DFT results

Q: What does r2SCAN give for BaMgSi(101) (space group Pnma) (terminated by Ba over BaSi)?
A: The surface energy is 0.52 J/m2.

Q: What does r2SCAN give for the (001) surface of YAg3P2S8 (space group C2/c) (ending in S over 2 S, P and S)?
A: The surface energy is 0.35 J/m2.

Task: estimate the r2SCAN result for TaBO4(112) (space group I41/amd) (terminated by O over O and TaB).
Answer: surface energy 1.10 J/m2

Q: What does r2SCAN give for the (101) surface of BaMgGe (space group P4/nmm) (ending in Ba over Mg)?
A: The surface energy is 0.75 J/m2.

Q: What does r2SCAN give for the (001) surface of Ca2LaRh (space group Cmcm) (ending in Ca over LaRh)?
A: The surface energy is 0.58 J/m2.

Q: What does r2SCAN give for Ti4GaC2(010) (space group Cmcm) (terminated by a half-occupied layer of Ti over Ti)?
A: The surface energy is 2.71 J/m2.

Q: What does r2SCAN give for Pd(SeO3)2(001) (space group P21/c) (terminated by O over Se)?
A: The surface energy is 0.68 J/m2.

Q: What does r2SCAN give for AgPS(011) (space group Pnma) (terminated by Ag over P)?
A: The surface energy is 0.39 J/m2.

Q: What does r2SCAN give for ordered Hf0.8Zr0.2N(100) (space group I4/m) (terminated by HfN over HfN and ZrN)?
A: The surface energy is 2.13 J/m2.

Task: estimate the r2SCAN result for Zn3Al5(001) (space group P4/mmm) (terminated by a half-occupied layer of Zn over Zn and Al).
Answer: surface energy 1.03 J/m2

Q: What does r2SCAN give for Hf5N2(301) (space group C2/c) (terminated by Hf5N2 over Hf5N2)?
A: The surface energy is 2.38 J/m2.

Q: What does r2SCAN give for Ba(PF6)F(01-1) (space group P-1) (terminated by F over F, F and P)?
A: The surface energy is 0.20 J/m2.

Q: What does r2SCAN give for SrTaF7(10-1) (space group P21/m) (terminated by F over 2 F, F, Ta, Sr and 2 F)?
A: The surface energy is 0.39 J/m2.

Task: estimate the r2SCAN result for Ti2WO6(0001) (space group P-31m) (terminated by a half-occupied layer of W over 3 O).
Answer: surface energy 1.54 J/m2

Task: estimate the r2SCAN result for LaSiP3(102) (space group P21/c) (terminated by 0.5 P (out of SiP) over La, P, SiP0.5 (out of SiP) and P).
Answer: surface energy 0.80 J/m2

Task: estimate the r2SCAN result for Y2Cu2O5(100) (space group Pna21) (terminated by a half-occupied layer of O over Cu, Y, a half-occupied layer of O and O).
Answer: surface energy 1.28 J/m2

Task: estimate the r2SCAN+U result for Mg2Co3O8(001) (space group P-1) (terminated by Mg over 4 O).
Answer: surface energy 0.96 J/m2

Task: estimate the r2SCAN result for LiSrN(101) (space group P42/mmc) (terminated by a half-occupied layer of Li over Sr).
Answer: surface energy 0.80 J/m2

Q: What does r2SCAN give for 2H-YCuO2(10-11) (terminated by a half-occupied layer of Y over O)?
A: The surface energy is 1.17 J/m2.

Task: estimate the r2SCAN result for alpha-TiPt(001) (terminated by Pt over Ti).
Answer: surface energy 1.89 J/m2

Q: What does r2SCAN give for ThZn4(112) (space group I4/mmm) (terminated by Zn over ThZn2)?
A: The surface energy is 1.32 J/m2.

Task: estimate the r2SCAN+rVV10 result for Ba2SnSbSe5(100) (space group Cmc21) (terminated by a half-occupied layer of Ba2SnSbSe5 over Ba2SnSbSe5).
Answer: surface energy 0.51 J/m2

Task: estimate the r2SCAN+rVV10 result for C12H12Br3N2Sb(001) (space group P-1) (terminated by Br over HBr).
Answer: surface energy 0.11 J/m2

Task: estimate the r2SCAN result for MgMo2Si2(001) (space group P4/mbm) (terminated by a half-occupied layer of MgSi2 over 2 Mo).
Answer: surface energy 2.67 J/m2

Task: estimate the r2SCAN result for Sr3Ga3Al(001) (space group C2/m) (terminated by SrGa over SrGa and Sr).
Answer: surface energy 0.77 J/m2

Q: What does r2SCAN give for Sr8RhSi2O14(100) (space group C2) (terminated by O over O and Sr)?
A: The surface energy is 1.03 J/m2.

Q: What does r2SCAN give for HfSn2(0001) (space group P6222) (terminated by HfSn2 over HfSn2)?
A: The surface energy is 1.30 J/m2.

Task: estimate the r2SCAN result for Ca3InN3(010) (space group Cmcm) (terminated by Ca over Ca2N3).
Answer: surface energy 0.71 J/m2

Task: estimate the r2SCAN result for RhAsO4(110) (space group I41md) (terminated by 2 O over RhAs).
Answer: surface energy 1.09 J/m2

Q: What does r2SCAN give for SrRhPt(001) (space group Imma) (terminated by a half-occupied layer of Rh over Sr)?
A: The surface energy is 1.41 J/m2.

Task: estimate the r2SCAN result for ScNb4C4(310) (space group I4/m) (terminated by Nb over ScNb2C4).
Answer: surface energy 1.98 J/m2

Task: estimate the r2SCAN result for Ag2Cu2TeO6(010) (space group C2/m) (terminated by AgCuO2 over TeO2).
Answer: surface energy 0.84 J/m2